Simulation summary

According to DFT-LDA, NaCl-type Al0.75Sc0.25N with calcium substituting for 6.25% of the cations and charge-balancing vacancies at 2.08% of the nitrogen positions (fully relaxed Al33Sc12Ca3N47 supercell, one special quasi-random structure) (remark: the same calculation in r2SCAN+rVV10 missed its lab check) has a ΔE vs. wurtzite (B4) of 48.6 meV per formula unit.
According to RPBE, nickel at the coincidence-lattice interface of copper (111) with the nitrogen-terminated (111) face of TiN (solute coverage 1 atom per 0.66 nm², 4:3 coincidence cell, 30° rotation, TiN strained -2.4% and -2.4%) (remark: the same calculation in r2SCAN missed its lab check; an idealized interface, with no sites tried inside the TiN) has a Rice-Wang strengthening energy per solute atom (positive = strengthening, negative = embrittling), solute remaining on the TiN surface of 0.27 eV.
According to r2SCAN with a full core hole, an O atom (neighbours Ga at 1.91 Å (which has 4 O), Zn at 2.02 Å (4 O), In at 2.04 Å (5 O), In at 2.41 Å (6 O)) in a-InGaZnO4 (defect-free, melt-quenched sample 3, broadened by 1 eV, energy scale aligned to the experimental peak of ZnO) (remark: such values missed their lab check; a learned potential made the glass) has an E_onset (O K-edge, σ = 0.25 Mb) of 531.92 eV, a center of gravity of the O K-edge absorption from 528 to 548 eV of 538.49 eV, an O K-edge NEXAFS peak position (1st of 3) of 533.7 eV, an energy of the 2nd of 3 peaks in the O K-edge XANES of 537.8 eV and an oxygen K-edge NEXAFS peak position (3rd peak out of 3) of 539.4 eV.
According to GGA-PBEsol, a Mg_i center in zinc blende Ge0.5Si0.5 (ordered approximant, net defect charge +2 e) has an isotropic on-site force constant of Mg of 7.1 eV/Å².
According to PBE0-D3(BJ), the gas-phase reaction SiCl4 → SiCl3 + Cl has a ΔH_298K of reaction of 443.7 kJ/mol and a ΔS at 298 K and 1 bar of 153 J/(mol K).
At the r2SCAN + SOC level, filled β-Mn-type Mo3Ni2N (relaxed using the r2SCAN functional) shows a ballistic conductance per unit area across the (001) plane of 0.189 ×10¹⁵ S/m², a ballistic conductance per unit area across the (110) plane of 0.174 ×10¹⁵ S/m² and a ballistic conductance per unit area across the (111) plane of 0.182 ×10¹⁵ S/m².
At the rev-vdW-DF2 level, cyclo[C(C(C)(CH2))CCC(CH3)(O)CHCH]* on Ru(10-11) shows a smallest bond length between C of the adsorbate and Ru of the surface of 2.08 Å, a smallest bond length between O of the adsorbate and Ru of the surface of 2.04 Å, a longest C-C bond length in the adsorbate of 1.54 Å and an internal C-O bond length of the adsorbate of 1.47 Å.
According to LAK on r2SCAN geometries, an In atom (bonded to 6 O at 2.11 to 2.23 Å) in amorphous 4:2:3 indium-gallium-zinc oxide (defect-free quenched configuration #6) (remark: such values missed their lab check, which had only other elements; a learned potential made the glass) has an indium-115 quadrupolar coupling C_Q of -110 MHz.
According to DD-RSH-CAM, a Mo_Ti center in cubic SrTiO3 (remark: less sure for a partly filled d or f shell) has a charge-state transition level (+2/+1) referenced to the VBM of 2.78 eV and a charge-state transition level (+2/+1) under the CBM of 1.49 eV.
According to r2SCAN with HSE06 band edges, a Pb_Ga center in α-Ga2O3 (remark: a charge may not be stable; such peaks were too low in GaN; this method missed its lab check on levels) has a PL peak position for radiative hole capture by the 0 charge state of 2.41 eV.
According to CCSD(T)//ωB97X-D3(BJ), the gas-phase dissociative ionization e⁻ + In(NMe3) → In⁺ + NMe3 + 2 e⁻ (remark: not checked against measurements) has a thermochemical onset at 0 K of 6.14 eV.
According to GGA-PBEsol, B2 ScAl (remark: not checked against measurements) has a ballistic conductance per unit area across the (001) plane of 0.371 ×10¹⁵ S/m², a ballistic conductance per unit area across the (110) plane of 0.381 ×10¹⁵ S/m², a ballistic conductance per unit area across the (111) plane of 0.375 ×10¹⁵ S/m² and an orientation-averaged ballistic conductance per unit area of 0.377 ×10¹⁵ S/m².
At the r2SCAN+rVV10 level, the band of the skeletal bend at Mo bonded to five C and O (mixed with the skeletal bend at C bonded to Mo and O; one mode per cell) at the reacting site after the step Mo(CO)6 → Mo(CO)5* + CO on hydroxylated α-cristobalite SiO2(101) (single silanols, 4.9 OH/nm²) (lateral cell size 1.6 nm²) (remark: not checked against measurements; the product may have lower forms) shows an out-of-plane IR intensity per cell of 29 km/mol.
At the B2GP-PLYP-D3(BJ)//ωB97X-D3(BJ) level, gaseous ZnCl2(thf) (name: dichloro(tetrahydrofuran)zinc) (remark: not checked against measurements) shows a VIE of 10.52 eV, an adiabatic IE of 9.75 eV, an adiabatic EA of 0.52 eV and a negative-ion vertical detachment energy of 1.95 eV.
At the optB88-vdW//rev-vdW-DF2 level, Co(0001) with adsorbed CH3CHCO (remark: the same calculation in rev-vdW-DF2 missed its lab check) shows an E_ad (negative = bound) of -1.56 eV and a formation energy taking CH4(g), H2O(g) and H2(g) as reference states of 2.87 eV.
At the ωB97M(2)//PBE0-D3(BJ) level, the gas-phase reaction TiCl3(dmp) → TiCl3 + dmp (dmp: 3-dimethylaminopropyl) (remark: not checked against measurements) shows a bond dissociation enthalpy, ΔH_298 of 285.6 kJ/mol.
At the r2SCAN on r2SCAN+rVV10 geometries level, an N atom (in C7H13N2Zr; bonded to 2 C and Zr; accepting an H bond from N) of the adsorbed product of the step N-Zr(C5H5)(NMe2)2* + NH3 → N-Zr(C5H5)(NH2)(NMe2)* + HNMe2 (earlier: ZrCp(NMe2)3 binds at N-H and loses NMe2 as HNMe2) on (0001) surface of β-Si3N4 with NH2 and NH coverages of 6.0 and 6.0 nm⁻² (coverage = 0.67/nm2) (remark: the product may have lower forms) shows an atoms-in-molecules (AIM) charge on N in the ground state of -1.31 e, a Bader charge on N in the core-hole state, including the charge of the hole of -1.21 e and an adsorbate Bader electron gain in the core-hole state (overstates charge transfer) of 0.15.
According to r2SCAN-D4//ωB97X-D3(BJ), the gas-phase electron–NHCl collision process yielding the NH⁺ fragment ion, a neutral Cl atom and 2 free electrons (remark: not checked against measurements; a ground state's spin is unsure) has a thermochemical onset at 0 K of 16.40 eV.
According to r2SCAN-D4/SMD//B3LYP-D4, the oxidation of SiF3–SnH3 (SiGeSn model cluster) at the Si–Sn bond by CH3COOOH(aq) (with 3 extra water molecules treated explicitly, 1 mol L⁻¹ etchant, oxidation via a multistep mechanism) (remark: this method missed its lab check) has a ΔG‡ at 25 °C (maximum rise in G from the reactants or any prior minimum) of 26.9 kJ/mol and a log10 of the reaction rate per bond in 1/s from the Eyring equation at 25 °C with 1 M etchant of 8.1.
According to r2SCAN + a Boltzmann size-effect model, orthorhombic Ca2MgPd2 (Immm) (monocrystalline with (111) top facet, current flow in the plane of that facet and normal to [1-10], zero surface specularity) (remark: not checked against measurements; its bulk resistivity comes from a calculation that missed its lab check) has a thin-film resistivity at 295 K and 5 nm thickness of 24.6 micro-ohm cm, a thin-film resistivity at 295 K and 10 nm thickness of 16.9 micro-ohm cm and a thin-film resistivity at 295 K and 20 nm thickness of 12.6 micro-ohm cm.
According to r2SCAN + SOC, orthorhombic LuNiGa (Pnma) (relaxed using the r2SCAN functional, b the shortest axis and c the longest) has a ballistic conductance per unit area across the (001) plane of 0.356 ×10¹⁵ S/m², a ballistic conductance per unit area across the (100) plane of 0.508 ×10¹⁵ S/m², a ballistic conductance per unit area across the (010) plane of 0.585 ×10¹⁵ S/m², a ballistic conductance per unit area across the (110) plane of 0.587 ×10¹⁵ S/m², a ballistic conductance per unit area across the (101) plane of 0.471 ×10¹⁵ S/m² and a ballistic conductance per unit area across the (011) plane of 0.540 ×10¹⁵ S/m².
According to HSE06 + transition-state theory with r2SCAN prefactors, hydrogen interstitial (H_i) in amorphous Ga-Zn oxide with Ga:Zn = 1:2 (simulation cell of 156 atoms, sample ID 7) (remark: a learned potential made the glass; the activation energy is too high, to judge by measurements) has a log10 of the defect diffusion coefficient in cm²/s for charge state +1 at 100 °C of -20.6, a log10 of the defect diffusion coefficient in cm²/s for charge state +1 at 200 °C of -16.5, a log10 of the defect diffusion coefficient in cm²/s for charge state +1 at 300 °C of -13.8 and a log10 of the defect diffusion coefficient in cm²/s for charge state +1 at 400 °C of -12.0.
At the optB88-vdW//rev-vdW-DF2 level, Cp ligand loss from Al(CH3CH(CH2)CH3)(Cp)* to give Al(CH3CH(CH2)CH3)* and adsorbed Cp on Al/Sc-terminated Al3Sc(111) (remark: this method puts whole depositions too far uphill) shows a surface reaction energy ΔE, each adsorbate in its own cell of -0.90 eV.
According to ωB97M-V//ωB97X-D3(BJ), the gas-phase dissociation CuH(vtms)⁺ (rearranged) → Cu(vtms)⁺ (rearranged) + H (vtms: vinyltrimethylsilane) (remark: not checked against measurements) has a reaction energy for dissociation at 0 K of 1.40 eV.